First-principles data

formula, symmetry, case, theory, E_surf [J/m2]
TiMo₅(310) surface, #12, -, r²SCAN, 2.9
bismuth copper oxytelluride(103) surface, #129, -, r²SCAN+rVV10, 0.6
cadmium gallium oxide(100) surface, #62, -, r²SCAN, 1.3
niobium iron antimonide half-Heusler(100) surface, -, no spin, r²SCAN, 2.4
Cu₂CdIn₂Se₅(401) surface, #20, -, r²SCAN, 0.4
Pm2YSi2, P4/mbm, (001) surface, r²SCAN, 1.3
TiW(111) surface, #65, -, r²SCAN, 2.5
L12 yttrium trialuminide(221) surface, #221, -, r²SCAN, 1.1
AgCdAlTe₃(112) surface, #8, -, r²SCAN, 0.3
L1₀-ordered AgAu(201) surface, -, -, r²SCAN, 1.0
Zr₃SiO₈(100) surface, #121, -, r²SCAN, 1.5
Y₄GaN₃(202̄3) surface, #194, -, r²SCAN, 1.5
UNiAs₂(001) surface, #129, -, r²SCAN, 1.0
CaCu₆Ge₂(102) surface, #123, -, r²SCAN, 1.2
chalcopyrite CdSiAs2, I-42d, (110) surface, r²SCAN+rVV10, 0.8
Fe₈Co₂Ga(403̄) surface, #12, -, r²SCAN, 2.4